Simulation summary

Q: What does HSE06 give for Bi2CaO4 (Fd-3m, No. 227)?
A: The calculated lowest direct band-gap energy E_dir is 2.789 eV.